Computed values

DFT (PBEsol) predicts that B6P3BiSb2 [P3m1, #156] has a bulk modulus of 123 GPa. SevenNet-0 (machine-learned potential) gives CuLu2N3 [Immm, #71] a bulk modulus of 184 GPa. DFT (r2SCAN) predicts that AgCo2 [I4/mmm, #139] (remark: doubtful: it relaxed to a cell whose proportions differ from the given one's by over 8%) has a bulk modulus of 143 GPa. PET-OMat-S (machine-learned potential) predicts that ZrCdN2 [I41/amd, #141] has a bulk modulus of 169 GPa. SevenNet-0 (machine-learned potential) gives RhCs2Cl5 [P4/mmm, #123] a bulk modulus of 12 GPa. GFN1-xTB (tight binding) gives Nb2Se [P4/nmm] (remark: doubtful: it relaxed to a cell whose proportions differ from the given one's by over 8%) a bulk modulus of 77 GPa. DFT (r2SCAN) predicts that Hf2Se3 [C2/m, #12] has a bulk modulus of 75 GPa. PET-OMat-S (machine-learned potential) gives Ir7Ni2Fe2Mn [Cmm2, #35] a bulk modulus of 192 GPa. DFT (r2SCAN) gives Ti2Ru2Co2ZnAl [P-4m2] a bulk modulus of 210 GPa. PET-OMat-S (machine-learned potential) gives Sn2MoO6 [P42/mnm, #136] a bulk modulus of 186 GPa. rev-vdW-DF2 gives tungsten diarsenide [I4/mcm, #140] a bulk modulus of 156 GPa. SevenNet-l3i5 (machine-learned potential) gives Al2PdCo2IrMn2 [Imma, #74] a bulk modulus of 173 GPa. DFT (r2SCAN) predicts that Cs2Au2HfSe4 [C222] (on the lattice of Cs2Ag2HfSe4) has a bulk modulus of 23 GPa. HSE06+D3 predicts that antimony selenobromide [P63mc, #186] (same cell size and shape as SbSeCl) has a bulk modulus of 29 GPa. DFT (r2SCAN) gives Cd2ZnTe3 [P3m1] a bulk modulus of 43 GPa. PET-OMat-S (machine-learned potential) predicts that W5Nb4 [C2/m, #12] has a bulk modulus of 233 GPa.